Simulation summary

r²SCAN + SOC run on monoclinic Cr2Rh8Pt (C2/m) finished: magneto-crystalline anisotropy energy density K_MCA = 0.58 MJ/m³, MAE = 0.27 meV per magnetic atom
HSE06 + SOC run on trigonal SrCa2Te3 (P-3m1) finished: thermopower of the undoped material at 900 K assuming DOS-proportional scattering = -104 μV K⁻¹
DFT-r2SCAN run on tetragonal BaSrCa2Au (P4/mmm) finished: principal component of the electric field gradient at the barium site = -1.09 ×10²¹ V/m², Ba quadrupolar coupling constant C_Q (absolute value) = 6.24 MHz, Ba NQR frequency ν_NQR (highest line) = 3.12 MHz, principal component of the electric field gradient at the strontium site = -9.39 ×10²¹ V/m²
r²SCAN+rVV10 run on orthorhombic CaAu2SnS4 (I222), 197Au Mössbauer spectrum finished: quadrupole splitting (QS) at the Au site = -5.27 mm/s, principal component of the electric field gradient at the gold site = -49.7 ×10²¹ V/m², η_Q(Au) = 0.04